First-principles data

crystal  symmetry  system  functional  remark  electron affinity χ [eV]
Bi2Se2Te (100) surface  Immm, no. 71  10.6 Å film  DFT-r2SCAN  -  4.6
stannite Cu2HgGeTe4 (100) surface  -  6.1 Å film  DFT-r2SCAN  -  4.4
FeNb2O6 (001) surface  C2/m, no. 12  6.0 Å film  LDA+U  -  3.0
CdGa2HfO6 (11-20) surface  P-3m1, no. 164  3.4 Å film  DFT-r2SCAN  -  3.9
ordered Cd0.5Hg0.5Te (11-20) surface  P3m1, no. 156  9.2 Å film  DFT-PBEsol  -  4.0
K4BeP2 (11-20) surface  R-3m, no. 166  8.3 Å film  r2SCAN+D3(BJ)-ATM  -  2.1
Pt3TeS2Se3  Cm, no. 8  2D sheet, 1 layer  r2SCAN+D3(BJ)  doubtful  4.2
NaBeP  P4/nmm  (100) surface, 11.2 Å film  DFT-PBEsol  -  2.3
ScInAl2N4 (11-20) surface  P3m1, no. 156  6.6 Å film  DFT (LDA)  -  3.6
RbAlSbH  R3m  (11-20) surface, 17.5 Å film  DFT (LDA)  -  2.6
Li3UO4 (100) surface  I4/mmm, no. 139  6.7 Å film  PBEsol+U+SOC  doubtful  1.9
HfW2RuO8 (010) surface  Cmm2, no. 35  3.4 Å film  r2SCAN+rVV10  -  6.6
16H polytype of CdI2  P63mc, no. 186  2D sheet, 1 layer  rVV10  -  4.2
SnZnGe2O6  C2/c  (010) surface, 10.2 Å film  rev-vdW-DF2  -  4.4
Cd3S2Te (100) surface  Imm2, no. 44  4.3 Å film  DFT-r2SCAN  -  3.5
CeTi2O6 (11-20) surface  P-31m, no. 162  5.1 Å film  HSE12  -  4.1
BaSO4  Pnma  (001) surface, 10.7 Å film  DFT-PBEsol  -  1.3
ordered Mg0.4Cd0.6Te (100) surface  Imm2, no. 44  6.9 Å film  TM  -  3.4
MgPb4S4Se (100) surface  Imm2, no. 44  8.1 Å film  DFT-HSE06  -  2.9
SrAuP  Cmc21  (100) surface, 12.0 Å film  DFT (LDA)  -  4.0
Rb2HfCl6  -  (10-11) film, about 12 Å thick ({111} on the underlying cubic axes), with K for the outermost Rb  DFT-PBEsol  doubtful: the cells may differ in a second way, such as a distortion that only some of them made, so their differences needn't come from the stated change  3.0
CdAs2 (100) surface  P21/c, no. 14  9.6 Å film  DFT-HSE06  -  3.4
ordered TlBr0.8I0.2 (100) surface  C2/m, no. 12  20.3 Å film  r2SCAN-L  -  2.8
ordered Mg0.8Cd0.2Te (11-20) surface  R3m, no. 160  9.1 Å film  vdW-DF-C09  -  3.4
CsVSSe2 (010) surface  P-1, no. 2  13.1 Å film  r2SCAN+rVV10  -  2.9
CaBiO3 (010) surface  P21/c, no. 14  9.0 Å film  HISS  -  4.0
orthorhombic NaBF4 (100) surface  -  6.8 Å film  optB88-vdW  -  1.8
Cs2MoO2S2  C2/c  (001) surface, 4.4 Å film  DFT-r2SCAN  -  2.6
BaSn2Te3 (110) surface  Pmc21, no. 26  12.3 Å film  DFT-HSE06  -  4.0
full-Heusler Ba2AuSb (110) surface  -  14.3 Å film  PBEsol+D3  -  2.7
cotunnite-type MnF2  Pnma  (001) surface, 3.4 Å film  HSEsol  not the ground state  2.8
BaV2O6 (010) surface  C2/m, no. 12  5.6 Å film  HISS  -  3.4